First-principles data

r2SCAN+rVV10 run on MgIn₂S₄ (I-42m, No. 121) finished: energy separation between the two highest valence bands = 0.00 eV
r2SCAN shifted to the HSE06 gap run on T-YTaO₄ (I4₁/a, No. 88) finished: direct absorption edge (α = 1 μm⁻¹) = 6.38 eV, calculated absorption onset relative to the band gap = 0.29 eV, direct absorption edge (α = 10 μm⁻¹) = 6.46 eV, direct-transition absorption coefficient α(589 nm) = 0.00 per μm, photovoltaic efficiency limit of a 0.5 μm film from direct optical transitions = 0.0 %
r2SCAN meta-GGA run on HfP₂O₇ (P2₁/c, No. 14) finished: avg. Bader charge (Hf) = 2.88 e, avg. Bader charge (P) = 3.92 e, avg. Bader charge (O) = -1.53 e
r2SCAN+rVV10 run on Cs₃TaS₄ (Pnma, No. 62) finished: Cs 5p orbital occupancy per atom = 6.0, centroid of the occupied Cs 5p PDOS (E_VBM = 0) = -7.32 eV, Ta 5d orbital occupancy per atom = 3.7, S 3p orbital occupancy per atom = 4.9, centroid of the occupied S 3p PDOS (E_VBM = 0) = -1.19 eV
r2SCAN+rVV10 shifted to the HSE06 gap run on C₄H₇N₃O₄S (P2₁/c, No. 14) finished: direct absorption edge (α = 1 μm⁻¹) = 4.18 eV, calculated absorption onset relative to the band gap = 0.13 eV, direct absorption edge (α = 10 μm⁻¹) = 4.34 eV, direct-transition absorption coefficient α(589 nm) = 0.00 per μm, photovoltaic efficiency limit of a 0.5 μm film from direct optical transitions = 0.0 %
r2SCAN meta-GGA run on KNbTeO₆ (Ima2, No. 46) finished: effective mass of holes in the c direction = 1.5 m_e, m_h* along b = 4.2 m_e, hole effective mass along the a axis = 6.0 m_e
r2SCAN+U run on Cu₂Fe₅(PO₄)₆ (P-1, No. 2) finished: avg. Bader charge (Cu) = 1.29 e, avg. Bader charge (Fe) = 1.95 e, avg. Bader charge (P) = 3.89 e, avg. Bader charge (O) = -1.49 e
r2SCAN meta-GGA run on Ba₃Pd₄As₄ (C2/m, No. 12) finished: V/N = 23.7 Å3/atom
r2SCAN meta-GGA run on CuGa₂ (Fm-3m, No. 225) finished: dip position in the reflection spectrum = 620 nm, reflectance R(λ_dip) = 50 %
r2SCAN meta-GGA run on Ca2Rh4GeP3 (P-4m2) finished: Re ε_r at 633 nm wavelength = -6.0, ε_2 at 633 nm = 14
r2SCAN meta-GGA run on CaMg3Sn2 (C2/m) finished: ε″ (interband, 0.5 eV) = 20, ε″ (interband, 0.75 eV) = 21, ε″ (interband, 1 eV) = 16, ε″ (interband, 1.25 eV) = 20, ε″ (interband, 1.5 eV) = 25, ε″ (interband, 2 eV) = 29
HSE06 hybrid DFT run on Ca₂ScMoO₆ (P2₁/c, No. 14) finished: size of the largest magnetic moment inside any molybdenum atomic sphere = 0.52 μB
r2SCAN+rVV10 run on Cs2Zn3GeP4 (C222) finished: V/N = 23.8 Å3/atom
r2SCAN meta-GGA run on Hf₂VAuC (P4/mmm, No. 123) finished: shortest V–C distance = 2.01 Å, shortest Hf–C distance = 2.23 Å, shortest Hf–Au distance = 3.00 Å
r2SCAN+U run on pyrochlore Dy₂V₂O₇ finished: average spin moment per V atom including induced moments = 1 μB
HSE06 hybrid DFT run on InGaZrBr6 (P-31c) finished: calculated band gap = 2.25 eV